Simulation summary

reaction Ru(C6H6)(chd)* → Ru(C6H6)* + chd* on Ru(0001) precovered with 1.3 chd per nm², 1.59 nm² cell, chd: 1,3-cyclohexadiene by r2SCAN+rVV10//rev-vdW-DF2 (remark: the same calculation in rev-vdW-DF2 missed its lab check on clean surfaces' barriers; the search may have missed a lower arrangement of the layer; only an estimate, as no saddle converged) → activation barrier relative to the adsorbed reactant 3.71 eV, TS energy vs. gas-phase reactant 2.19 eV
the reaction SiH2Br* → SiH2* + Br* on Si-terminated C49-TiSi2(021) (axes a < c < b) by RPBE//rev-vdW-DF2 → activation barrier relative to the adsorbed reactant 0.63 eV
the reaction C2H4* → CH2CH* + H* on Si-terminated PtSi(011) (axes b < a < c) by rev-vdW-DF2 (remark: this method missed its lab check) → activation barrier relative to the adsorbed reactant 1.64 eV, TS energy vs. gas-phase reactant -0.16 eV
the reaction IrCp(CO)* → Ir(Cp)* + CO* on Ir(211) by rev-vdW-DF2 (remark: this method missed its lab check) → activation barrier relative to the adsorbed reactant 0.58 eV
dissociation of adsorbed CH3NHCH into adsorbed CH3NHC and H on W(110) by RPBE//rev-vdW-DF2 → activation barrier relative to the adsorbed reactant 0.30 eV
SiH3SiH2(ads) → SiH3(ads) + SiH2(ads) on Mo(110) by rev-vdW-DF2 (remark: this method missed its lab check; the saddle is mainly another motion than the bond's breaking; further bonds break past the saddle) → activation barrier relative to the adsorbed reactant 0.28 eV
splitting of Rh(CH2CHCH2)3* into Rh(CH2CHCH2)2* and CH2CHCH2* on the (111) face of rhodium with preadsorbed oxygen at 10.2 × 10¹⁴ cm⁻², 1.57 nm² surface supercell by rev-vdW-DF2 (remark: this method missed its lab check on clean surfaces' barriers; the path may rise further; only an estimate, as no saddle converged) → activation barrier relative to the adsorbed reactant 0.15 eV
Co–Cl bond scission of CoCl* to Co* + Cl* over the Si termination of CoSi2(111) by optB88-vdW//rev-vdW-DF2 (remark: the same calculation in rev-vdW-DF2 missed its lab check) → activation barrier relative to the adsorbed reactant 0.46 eV
reaction TaCp(CO)4* → TaCp(CO)3* + CO* on Al-terminated Al3Ta(110) precovered with 17.2 Al per nm², 1.86 nm² surface supercell by r2SCAN+rVV10//rev-vdW-DF2 (remark: the same calculation in rev-vdW-DF2 missed its lab check on clean surfaces' barriers) → activation barrier relative to the adsorbed reactant 0.86 eV, TS energy vs. gas-phase reactant 0.22 eV, ΔE_TS relative to the clean surface (gas-phase reference for both) 0.87 eV
the reaction SiFCH3* → SiCH3* + F* on Si-terminated tetragonal MoSi2(112) by rev-vdW-DF2 (remark: this method missed its lab check) → activation barrier relative to the adsorbed reactant 0.68 eV
the reaction Al(N(CH3)2)* → Al* + N(CH3)2* on Al/Ni-terminated NiAl(110) by rev-vdW-DF2 (remark: this method missed its lab check; the saddle has no imaginary mode on a rigid slab) → activation barrier relative to the adsorbed reactant 1.24 eV